DFT results

formula, system, method, remark, shift of the onset of the O K-edge absorption (relative to the same atom without the defect) [eV], shift of the centroid of the O K-edge absorption (relative to the same atom without the defect) [eV]
amorphous InGaZnO4, "O atom (neighbours Zn at 1.97 Å (which has 4 O), Zn at 1.98 Å (4 O), In at 2.09 Å (5 O), Zn at 2.27 Å (4 O); 2.37 Å from the defect) at an O vacancy (charge 0; the missing O was bonded to 1 In and 3 Zn; nearest metals Zn at 1.7 Å, Zn at 1.9 Å, In at 2.0 Å, Zn at 2.5 Å and Ga at 3.5 Å)", r²SCAN with half a core hole, such values missed their lab check; a learned potential made the glass; it may ionize in a larger cell, -0.10, -0.57